[HSE12] Nb4W (space group I4/m, tetragonal), +1.5% biaxial strain in the (001) plane: calculated band gap = 0.00 eV
[PET-MAD-S 1.6 (machine-learned potential)] CdSnSSe (space group R-3m, rhombohedral): lowest optical phonon at the zone centre (negative if imaginary) = 39.82 cm⁻¹
[r2SCAN] BaCaSi (space group Pnma, orthorhombic): density = 3.438 g/cm³, mean distance to the nearest neighbour = 3.193 Å, lattice constant a = 8.568 Å, lattice constant b = 5.076 Å, lattice constant c = 9.129 Å, mean distance from the Ca site to its 4 nearest neighbours = 3.111 Å
[SevenNet-0 (machine-learned potential)] AlBN2 (space group R3m, rhombohedral), +1.5% shear strain between [1-100] and [0001]: energy relative to the unstrained cell = 0.564 meV/atom, shear stress = 1.460 GPa
[optPBE-vdW] C2BiSbO6 (space group R3m, rhombohedral): energy of formation = -1.33 eV/atom
[optB86b-vdW+U] ceria (CeO2) (space group Fm-3m), -2.4% biaxial strain in the (001) plane: calculated band gap = 2.32 eV; vs observed: unstrained CeO2 (Fm-3m): band gap = 3.19 eV
[LDA+U] W2CrSe4Te2 (space group P3m1, trigonal) (remark: not the ground state; doubtful): hole mass (harmonic mean over directions) = 1.602 m_e
[LDA] W2Ru3Pt3 (space group P-6m2, hexagonal): energy of formation = -0.20 eV/atom
[r2SCAN] SrAuSn3 (space group I4mm, tetragonal): lattice constant a = 4.982 Å, lattice constant c = 11.20 Å, density = 7.655 g/cm³, mean distance to the nearest neighbour = 2.923 Å
[HSE06] CsLiCdSe2 (space group I-4m2): energy of formation = -1.19 eV/atom
[r2SCAN] Ag2CuAl (space group P4mm): calculated band gap = 0.00 eV
[LDA] Mg2H2O3 (space group P-3m1, trigonal): lowest optical phonon at the zone centre (negative if imaginary) = 146.1 cm⁻¹